Simulation summary

PBEsol+D3(BJ) predicts that AlGaSSe2 (Cc) (remark: doubtful: it includes the strain energy of another functional's geometry) has an E_mix (ref. Ga₂SSe₂ and Al₂SSe₂, both I41md) of 3.171 meV/atom.